First-principles data

formula; theory; remark; activation energy including any defect formation [eV]
Ti diffusion in bulk fcc Rh; r²SCAN; this method missed its lab check; 3.72